DFT results

According to r2SCAN, In substituting for Al (site 2 of 3) in GaAlP2 (C2) (1 in 9) has a substitution energy of 0.91 eV.